La3Co3Sb [P63/m], (0001) surface, 8.5 Å film / GGA-PBEsol / mean distance to the closest neighbouring atom: 2.353 Å / film thickness t from the outermost nuclear positions: 6.511 Å / shortest interatomic distance: 2.102 Å
(010)-oriented CaCuIn2 surface [Cmcm, orthorhombic], slab thickness = 10.6 Å / GGA-PBEsol / mean distance to the closest neighbouring atom: 2.771 Å / film thickness t from the outermost nuclear positions: 8.869 Å / shortest interatomic distance: 2.686 Å
CuZnBi [Cmcm], sheet, 2 layers / r2SCAN+D3(BJ) / mean distance to the closest neighbouring atom: 2.637 Å / thickness excluding van der Waals radii: 16.14 Å / average interlayer spacing: 9.674 Å
(100)-oriented VMo5 surface [Cmmm, orthorhombic], slab thickness = 8.8 Å / r²SCAN / mean distance to the closest neighbouring atom: 2.621 Å / film thickness t from the outermost nuclear positions: 6.496 Å / shortest interatomic distance: 2.593 Å
(100)-oriented NaCoF3 surface [Pnma, orthorhombic], slab thickness = 8.4 Å / HSE (remark: not the ground state) / mean distance to the closest neighbouring atom: 2.033 Å / film thickness t from the outermost nuclear positions: 7.554 Å / shortest interatomic distance: 1.905 Å
SnI2 [C2/m, monoclinic], nanosheet, 2-layer stack / r2SCAN+rVV10 / mean distance to the closest neighbouring atom: 3.184 Å / thickness excluding van der Waals radii: 10.78 Å / average interlayer spacing: 7.051 Å
TaNiP [Pnma], (100) surface, 6.0 Å film / r²SCAN / mean distance to the closest neighbouring atom: 2.334 Å / film thickness t from the outermost nuclear positions: 5.521 Å / shortest interatomic distance: 2.179 Å
Ti4CrAlN2 [P-6m2], (11-20) surface, 7.3 Å film / r²SCAN (remark: doubtful) / mean distance to the closest neighbouring atom: 2.154 Å / film thickness t from the outermost nuclear positions: 5.915 Å / shortest interatomic distance: 1.924 Å
IrRhNi2Al4, (11-20)-oriented film, approximately 8 Å thick, {110} in cubic notation, with cobalt replacing the outermost aluminum / GGA-PBEsol / mean distance to the closest neighbouring atom: 2.437 Å / thickness excluding van der Waals radii: 6.031 Å / minimum distance d_min from a substitution site to any atom in the rest of the slab: 2.439 Å
(110)-oriented Zr2MnCu surface [P4/mmm, tetragonal], slab thickness = 4.5 Å / r²SCAN / mean distance to the closest neighbouring atom: 2.641 Å / film thickness t from the outermost nuclear positions: 2.574 Å / shortest interatomic distance: 2.627 Å
(100)-oriented V3Rh7 surface [C2/m, monoclinic], slab thickness = 13.3 Å / r²SCAN / mean distance to the closest neighbouring atom: 2.524 Å / film thickness t from the outermost nuclear positions: 11.82 Å / shortest interatomic distance: 2.383 Å
Pd2In [Pnma], (010) surface, 8.4 Å film / r²SCAN / mean distance to the closest neighbouring atom: 2.707 Å / film thickness t from the outermost nuclear positions: 6.537 Å / shortest interatomic distance: 2.680 Å
(110)-oriented Zr2CrZn surface [P4/mmm, tetragonal], slab thickness = 4.6 Å / r²SCAN / mean distance to the closest neighbouring atom: 2.718 Å / film thickness t from the outermost nuclear positions: 2.478 Å / shortest interatomic distance: 2.679 Å
ScNiCu [Cmcm], (100) surface, 3.9 Å film / r²SCAN / mean distance to the closest neighbouring atom: 2.430 Å / film thickness t from the outermost nuclear positions: 1.941 Å / shortest interatomic distance: 2.401 Å
(100)-oriented ZrInTe surface [I4/mmm, tetragonal], slab thickness = 6.0 Å / r²SCAN / mean distance to the closest neighbouring atom: 2.951 Å / film thickness t from the outermost nuclear positions: 4.865 Å / shortest interatomic distance: 2.874 Å
(001)-oriented MgZrRh surface [Pnma, orthorhombic], slab thickness = 12.2 Å / r²SCAN / mean distance to the closest neighbouring atom: 2.614 Å / film thickness t from the outermost nuclear positions: 10.51 Å / shortest interatomic distance: 2.453 Å
In2HfO5, (001)-oriented film, ≈11-Å-thick layer with the outermost In substituted by Ga, indices in the ordered crystal's lattice basis / GGA-PBEsol / mean distance to the closest neighbouring atom: 1.968 Å / thickness excluding van der Waals radii: 8.337 Å / minimum distance d_min from a substitution site to any atom in the rest of the slab: 1.775 Å
(110)-oriented NbMo2Pt surface [Ama2, orthorhombic], slab thickness = 4.1 Å / r²SCAN / mean distance to the closest neighbouring atom: 2.509 Å / film thickness t from the outermost nuclear positions: 2.585 Å / shortest interatomic distance: 2.425 Å
(001)-oriented La4GeSb surface [P21/m, monoclinic], slab thickness = 8.6 Å / r²SCAN / mean distance to the closest neighbouring atom: 3.133 Å / film thickness t from the outermost nuclear positions: 7.310 Å / shortest interatomic distance: 3.087 Å
IrRh2Pt [P4/mmm], (110) surface, 3.8 Å film / r²SCAN / mean distance to the closest neighbouring atom: 2.565 Å / film thickness t from the outermost nuclear positions: 1.860 Å / shortest interatomic distance: 2.476 Å
(11-20)-oriented TaNiGa surface [P-6m2, hexagonal], slab thickness = 8.2 Å / r²SCAN / mean distance to the closest neighbouring atom: 2.482 Å / film thickness t from the outermost nuclear positions: 6.709 Å / shortest interatomic distance: 2.314 Å
Zr4InGeN2 [P-6m2], (11-20) surface, 8.1 Å film / r²SCAN / mean distance to the closest neighbouring atom: 2.349 Å / film thickness t from the outermost nuclear positions: 6.580 Å / shortest interatomic distance: 2.087 Å
(001)-oriented Ba2Pb surface [Pnma, orthorhombic], slab thickness = 15.9 Å / r²SCAN / mean distance to the closest neighbouring atom: 3.534 Å / film thickness t from the outermost nuclear positions: 14.73 Å / shortest interatomic distance: 3.389 Å
(10-10)-oriented AuAg surface [P-3m1, trigonal], slab thickness = 9.9 Å / r²SCAN (remark: doubtful: the cells may differ in a second way, such as a distortion that only some of them made, so their differences needn't come from the stated change) / mean distance to the closest neighbouring atom: 2.853 Å / film thickness t from the outermost nuclear positions: 8.483 Å / shortest interatomic distance: 2.832 Å